Calculated properties

SCAN run on BAl2N3 in Cmc21 finished: calculated smallest direct gap = 5.492 eV
r²SCAN+SOC run on Zn2Hg2CdTe5 in R3m (remark: doubtful: the gap is so narrow that the bands may be crossed or inverted) finished: calculated smallest direct gap = 0.091 eV
DD-RSH-CAM run on β-SiC finished: calculated smallest direct gap = 6.001 eV; vs measured: smallest direct gap 6.0 eV (3C, 298 K)
HSEsol run on AlBN2 in Pm, under biaxial strain of -1.5% in the (100) plane finished: calculated smallest direct gap = 4.312 eV